Calculated properties

compound; system; method; remark; net growth per cycle of ruthenium at a deposition temperature of 300 °C [atoms/nm²]; net growth per cycle of ruthenium at a deposition temperature of 400 °C [atoms/nm²]
AB-type Ru-on-Ru(10-11) thermal ALD (A = Ru(acac)3, B = H2O); doses: 10 Pa for 2 s then 100 Pa for 10 s, with 5 s purges, acac: acetylacetonate; a mean-field microkinetic model on optB88-vdW//rev-vdW-DF2 (worse than guessing on published processes); "this model missed its lab check; the precursor already loosens a ligand as it lands; the model has no sink for the precursor's carbon, so any that stays limits growth; self-limited growth"; 2.0; 2.5